Formula  Space group  System  Theory  Mean outward shift of the defect site's first shell of neighbours [Å]  Largest shift of a host atom [Å]
TiSiO4  Cmmm  neutral O-site vacancy (V_O) (next to 1 Si and 2 Ti), supercell size: 24 atoms  DFT (PBE)  0.260  0.326
BaSr3  Fm-3m  neutral Ba vacancy, 32-atom cell  DFT (r2SCAN)  -0.196  0.196